DFT results

Compound, Space group, System, Method, Result
Ni1 Pd1, R3̄m, -, DFT-PBE, total magnetic moment per atom 0.5 μB per atom
As1 F1 Pt1, -, ultrathin sheet, hybrid DFT (HSE06), calculated band gap 2.8 eV
Ge2 N8 Si3 Sn1, Pm, "biaxial ε∥ = -2.4%, (001) plane", DFT-PBEsol, d_max from N to its first coordination shell 2.020 angstrom; perpendicular strain ε⊥ along the (001) normal 1.591 %
Lu1 O3 Sc1, P3m1, "biaxial ε∥ = +0.8%, (0001) plane", DFT-PBEsol, calculated band gap 3.6 eV
Hf1 O4 V1, P4̄m2, -, LAK, largest atomic spin magnetic moment 1.095 Bohr magnetons
Al2 Ga1 N3, P3m1, "biaxial ε∥ = +1%, (0001) plane", DFT-PBEsol, perpendicular strain ε⊥ along the (0001) normal -0.557 %
Co1 Hf1 Pt1 Si2, Cmme, -, PET-OMat-S (machine-learned potential), lowest optical-branch frequency at the BZ center (negative for an imaginary mode) 54.35 cm⁻¹
C1 N4 V4 W1, P3m1, -, PET-OMat-S (machine-learned potential), formation energy from the elements -0.9 eV per atom